[RuO(SO₄)(H₂O)₄] in aqueous solution, octahedral, triplet, ligand bound by 1 sulfuryl O; ligand, in any protonation state: sulfate / B3LYP-D4/C-PCM with no outer waters / O–H bond length of the H with the most positive partial charge 0.974 angstrom / zero point energy EZP 323.2 kJ mol⁻¹ / co-ordination number of the ruthenium centre 6
RuSi (space group Pm-3m), K migration by the vacancy mechanism, on Si's site, paired with a vacancy of Si / optB86b-vdW on r2SCAN geometries (remark: not checked against measurements; may not be converged with the cell's size) / vacancy–solute binding energy, positive for attraction -0.35 eV
zinc-blende InSb, substitutional Ca on the In site / r2SCAN+rVV10 with HSE06 band edges (remark: this method missed its lab check) / q_max (stable charge states) 0.00 e / q_min (lowest stable charge state) -1 e
C₂H₆ adsorbate on the Al/Ru-terminated RuAl(110) facet / rev-vdW-DF2 / change in zero-point energy upon adsorption -0.02 eV / net atoms-in-molecules (AIM) charge of the adsorbate -0.01 e / ΔΦ_ads at an area of 1.01 nm² per adsorbate -0.43 eV / highest harmonic wavenumber of the adsorbate 3023 cm⁻¹
Ge-I, Hg on a lattice site, at the measured lattice, charge 0, spin 1, about C3v symmetry, nucleus: Ge with 4 Ge at 2.45 Å, 6.19 Å from the atom with the most spin, mean of 6 alike / PBEsol on HSE06 geometries (remark: the ground state is unsure; probably depends on the cell's size; sensitive to the k-mesh; the isotropic part lacks core polarization) / isotropic component of the germanium-73 hyperfine tensor -1.81 MHz / b(⁷³Ge) (hyperfine tensor with A∥ = a + 2b) -0.85 MHz
SiHCl₃ + Ga(CH₃)₃ → SiCl₃CH₃ + GaH(CH₃)₂ (gas-phase ligand exchange) / PW6B95-D3(BJ)//ωB97X-D3(BJ) (remark: not checked against measurements) / activation enthalpy ΔH‡ at 298 K for the singlet pathway from isolated reactants 85.5 kJ mol⁻¹
amorphous indium gallium zinc oxide with an atomic ratio of In:Ga:Zn = 3:2:1, Zn atom (with a share of the trapped electrons; neighbours O at 2.02, 2.06 and 2.10 Å; nearest metal Ga at 2.71 Å; 1.48 Å from the defect) at an O vacancy (charge 0; the missing O was bonded to 2 In, 1 Ga and 1 Zn; nearest metals Zn at 1.5 Å, Ga at 1.7 Å, In at 2.2 Å, In at 2.7 Å and In at 3.2 Å) / LAK on r2SCAN geometries (remark: such values missed their lab check; a learned potential made the glass) / zinc-67 quadrupolar coupling C_Q 11.6 MHz / electric field gradient asymmetry parameter 0.56
reaction Al(CH3)3* → Al(CH3)2* + CH3* on Al-terminated γ-TiAl(110) precovered with 17.5 F per nm², 1.37 nm² of surface per periodic cell / harmonic transition-state theory on rev-vdW-DF2 (remark: this method missed its lab check on clean surfaces' barriers; the surface itself rearranges; an adsorbed state may be short-lived; the layer has a lower arrangement that the search missed; the barrier may be too high, as the path starts above the reactants' lowest state; the search may have missed a lower arrangement of the layer; may include a further rebuilding of the surface) / base-10 logarithm of the forward reaction rate constant in s⁻¹ at 200 °C 5.5 / base-10 logarithm of the forward reaction rate constant in s⁻¹ at 300 °C 6.6 / base-10 logarithm of the forward reaction rate constant in s⁻¹ at 400 °C 7.4